According to transition-state theory on HSE06-D3(BJ)//r²SCAN+rVV10, the reaction O-H* + RuO4 → O-RuO3(OH)* at a full inhibitor layer of CF3COOH (bound by CF3COOH + OH* → C2O2F3* + H2O; 3.4 per nm²), less one molecule per cell, on amorphous SiO<sub>2</sub> surface with an OH density of 4.1 nm⁻² (cell footprint 1.45 nm², gas pressure set to 10 Pa) (remark: not checked against measurements; one patch of a glass that a learned potential made; the product can fall back, so it assumes a further step that takes 1 s; the slab has a lower form; with estimated vibrations) has a log10 of the site-normalised net rate (s⁻¹) at 150 °C, parallel reactions not considered of -22.1, a log10 of the site-normalised net rate (s⁻¹) at 250 °C, parallel reactions not considered of -20.2 and a log10 of the site-normalised net rate (s⁻¹) at 350 °C, parallel reactions not considered of -18.9.
According to rev-vdW-DF2, the reaction CHNH* → CH* + NH* on Mo(110) (remark: not checked against measurements) has a reaction energy for separately adsorbed reactants and products of -1.10 eV.
According to PBEsol on r²SCAN geometries, slip by 1/2[1-10] on (111) in ZnS in F-43m (in the glide set) (remark: not checked against measurements) has a γ<sub>usf</sub> with in-plane atomic positions held fixed and relaxation along the plane normal of 2827 mJ/m².
At the r2SCAN level, the Si adatom on Pt<sub>2</sub>Si(110) (I4/mmm phase, Si-terminated) (bulk-truncated surface, most stable termination) (remark: this method missed its lab check on pure metals' adatoms) shows an E<sub>m</sub> (∥ [-110]) of 0.12 eV, a diffusion activation energy parallel to [-110], including the defect formation energy, for the stoichiometric crystal at 300 °C of 1.84 eV, an energy barrier to migration at right angles to [-110] of 0.25 eV and an E<sub>f</sub> + E<sub>m</sub>, diffusion ⊥ [-110], stoichiometric, 300 °C of 1.96 eV.
According to rev-vdW-DF2, Al(N(CH<sub>3</sub>)<sub>2</sub>) dissociation to Al + N(CH<sub>3</sub>)<sub>2</sub> (all species adsorbed on W(110)) has a transition-state Al–N bond length for the bond being broken of 2.88 Å, a magnitude of the TS imaginary frequency with the slab atoms held fixed of 101 1/cm, a net adsorbate charge at the transition state from Bader analysis of 0.26 e and a ZPE correction to E<sub>a</sub>,fwd of -0.04 eV.
According to HSE06 on r²SCAN geometries (VASP), Se_P at the (110) APB in cubic GaP (gallium phosphide) in #216 (after shear displacement parallel to the boundary plane, starting from the ideal structure, defect charge q = +1) (remark: not checked against measurements) has a ΔE<sub>seg</sub> (site adjacent to the fault plane, nearest position, negative = segregation favored) of 0.523 eV and an E<sub>seg</sub> at the most stable site near the fault, negative for binding of -0.010 eV.
According to HSE06, chromium in an interstitial position in B-tantalum pentoxide (remark: a lower state may be missing; a further charge may be stable; a charge may not be stable; the carriers may be the host's own; this method missed its lab check) has a q<sub>max</sub> (stable charge states) of 6 e.
According to B3LYP-D4/C-PCM, the intermediate in the aqueous cleavage of the Si-O bond of Si(OH)3-OGa(OH)2(H2O) (a cluster model of a silicate of Ga) by H3PO4 (3 further explicit waters, etchant at 1 mol/L, associative path; at this point: adduct) has an interatomic distance r(Si-O) for the bond to the departing group of 1.915 Å.
According to RPBE//r²SCAN+rVV10, the reaction TiI4 → TiI3* + I* on bare Ru(0001) surface (in-plane cell area 1.01 nm²) (remark: r2SCAN+rVV10 missed its lab check on barriers; a lower path may exist) has an E<sub>TS</sub> relative to the separated reactants of -2.88 eV.
According to r2SCAN, La on Hf's site in HfZrO4 in Pc (polar orthorhombic phase, Hf and Zr in alternate (001) planes, charge -1) has a Bader charge on a single O atom at 4.6 Å from the defect centre of -1.33 e.
At the r2SCAN level, a Ga atom (bonded to 4 O; 3.23 Å from the defect) at interstitial H (charge -1; as a hydroxyl; nearest metals In at 2.4 Å, Zn at 2.6 Å, In at 2.8 Å, In at 2.8 Å and In at 3.1 Å) in amorphous In-Ga-Zn oxide (In:Ga:Zn = 4:1:1) (remark: not checked against measurements; a learned potential made the glass; metals trap two of the electrons, and in HSE06 such forms are almost never as stable as charge +1; includes a lasting rearrangement of the glass; without the cell's charged background, about 0.2 eV higher per unit of positive charge; with the core hole its sign may differ) shows a ΔE<sub>B</sub>(Ga 1s, initial state) with respect to the pristine-film Ga average of -0.03 eV and an initial-state Ga 1s core-level shift (CLS) from the same atom's binding energy in the pristine structure of 0.08 eV.
At the ωB97X-D3(BJ) level, the gas-phase reaction RuO4 + SiF(OH)(OSiH3)2 → RuO3(OSiF(OSiH3)2)(OH) (second reactant: a molecular model of a silanol beside a fluoride; surface modeled: silica) shows a Hirshfeld charge of Ru in the first reactant of 1.07 e, a H–O bond length (reacting bond, second reactant) of 0.96 Å and a MBO of the reacting H–O bond in reactant 2 of 0.93.
At the r2SCAN level, R3m-phase InGaZnO<sub>4</sub> doped on the Zn site at Lu/(Lu + Zn) = 25 at.% (3.1×10²¹ Lu atoms/cm³) (crystalline, Ga and Zn in distinct layers, ordered neutral dopants, lattice constants fixed at pristine r2SCAN values, SOC neglected) (remark: the same calculation in HSE06 missed its lab check) shows a m<sub>opt</sub>,∥c (undoped host, RBA, matched electron concentration) of 1.01 m₀ and an optical effective mass for E ⊥ c (pure host, rigid bands, equal electron count) of 0.561 m₀.
According to B2GP-PLYP-D3(BJ)//ωB97X-D3(BJ), the gas-phase DEA reaction RuF2(OH) + e⁻ → RuF(OH) + F⁻ (remark: not checked against measurements) has a 0 K thermochemical threshold energy of 0.11 eV.
According to harmonic transition-state theory on RPBE//rev-vdW-DF2, the reaction H2* → 2 H* on Si-terminated tetragonal MoSi2(112) precovered with 16.9 Si per nm² (slab cell with a surface area of 1.24 nm²) (remark: the layer has a lower arrangement that the search missed; the surface itself rearranges; counts from the reactant's rearranged layer) has a log10 of the reactive sticking probability at 300 °C of -8.6.
At the r²SCAN ΔSCF on HSE06 geometries level, an N atom (bonded to 3 Ga at 1.88 Å; 5.6 Å from the defect's centre; 0.8 Å into the Al0.25Ga0.75N from the interface at the N face (000-1) of Al0.25Ga0.75N) at an N vacancy (charge -1; 2.3 Å into the amorphous Si3N4 from the interface at the N face (000-1) of Al0.25Ga0.75N) in a stack of Al<sub>0.25</sub>Ga<sub>0.75</sub>N capped with Si<sub>3</sub>N<sub>4</sub> on its polar surfaces (remark: atoms' shifts narrowly missed their lab check; one small model of the interface; includes a wider rearrangement of the stack; a bond of the stack has broken) shows a N 1s binding energy shift referenced to the average in the interior of defect-free Al<sub>0.25</sub>Ga<sub>0.75</sub>N of -0.90 eV.
According to r²SCAN+rVV10 on rescaled rev-vdW-DF2 geometries, Al/Ru-terminated RuAl(110) with one Ru atom in the outermost plane replaced by Ge (remark: the same calculation in rev-vdW-DF2 missed its lab check on pure metals; the slab may have a lower magnetic state) has a substitutional energy of Ge at the Ru site (μ_Ge and μ_Ru from the pure solids) of -0.90 eV and a segregation energy relative to the equivalent site 4.2 Å below the surface (negative if this site is favored) of -1.85 eV.
At the HSE06 (partly with r²SCAN force constants) + T-matrix and Boltzmann transport level, a phosphorus-for-nitrogen substitution in InN (indium nitride) (defect conc. 1E20/cm³, charge 0) (remark: the same calculation in r2SCAN missed its lab check) shows a κ<sub>lat</sub> perpendicular to c at 300 K of 75.9 W/m-K and a lattice thermal conductivity along the c axis at 300 K of 79.6 W/m-K.
At the r2SCAN level, an indium-for-silicon substitution in sinoite (disilicon dinitride oxide) shows a r<sub>min</sub>(In–O), charge state q = 0 of 1.95 Å, an In dopant offset from the lattice site at q = 0 of 0.36 Å, a r<sub>min</sub>(In–O), charge state q = -1 of 1.96 Å, an In dopant offset from the lattice site at q = -1 of 0.22 Å, a r<sub>min</sub>(In–N), charge state q = -3 of 2.12 Å and an In dopant offset from the lattice site at q = -3 of 0.71 Å.
According to r²SCAN-D4/SMD//B3LYP-D4 with no outer waters, the aqueous conversion of [In(C2H4N4)(OH)(H2O)4]²⁺ (octahedral, singlet, ligand bound by 1 ring N, protonated at ring N) to [In(C2H4N4)(OH)(H2O)5]²⁺ (pentagonal bipyramidal, singlet, ligand bound by 1 ring N, protonated at ring N) (balanced by liquid water; ligand, in any protonation state: 3-amino-1,2,4-triazole) (remark: not checked against measurements) has a change in standard Gibbs free energy at 25 °C of 25.1 kJ/mol.
At the HSE06 level, C on O's site in monoclinic HfO2 in P21/c (on the O site with 3 Hf neighbours at a mean 2.08 Å, net spin 1 μB at charge +5 and 0 μB at charge +4) (remark: it has rearranged away from the named sites; one charge is never the lowest (negative U); such energies were too low in their lab check) shows a vertical emission energy for radiative capture of an electron by the defect in charge state +5 of 1.41 eV.
According to HISS, an As dangling bond (backed by two Ga and one In) with added H near the interface of Al2O3 on In0.5Ga0.5As(110) (1.0 Å into the In0.5Ga0.5As from interface 2, the lower (110) face of In0.5Ga0.5As against Al2O3) (remark: one site in one model; one charge is only metastable; a lower structure may be missing; the same calculation in HSE06 missed its lab check) has a (0/-1) charge transition level above the VBM of In<sub>0.5</sub>Ga<sub>0.5</sub>As of 1.56 eV.
At the r2SCAN level, the polar o-phase of HfO<sub>2</sub> (space group Pca2_1) doped with V at 12.5% of cation sites and charge-balanced by vacancies on 3.12% of cation sites (relaxed lattice parameters and positions (zero stress), one Hf<sub>27</sub>V<sub>4</sub>O<sub>64</sub> SQS, no configurational averaging) (remark: not checked against measurements) shows an ε<sub>∞</sub> (mean) of 4.99.
At the r2SCAN level, an O atom (bonded to 1 In, 1 Ga and 1 Zn; 3.21 Å from the defect) at an O vacancy holding two H (charge +2; as one H on metal and a hydroxyl; the missing O was bonded to 2 In and 2 Zn; nearest metals In at 1.9 Å, In at 2.1 Å, Zn at 2.4 Å, Zn at 3.1 Å and Ga at 3.6 Å) in amorphous InGaZnO4 of low density (5.53 g/cm³) (remark: not checked against measurements; a learned potential made the glass; without the cell's charged background, about 0.2 eV higher per unit of positive charge; with the core hole its sign may differ) shows a ΔE<sub>B</sub>(O 1s, initial state) with respect to the pristine-film O average of 0.33 eV and an initial-state O 1s core-level shift (CLS) from the same atom's binding energy in the pristine structure of 0.21 eV.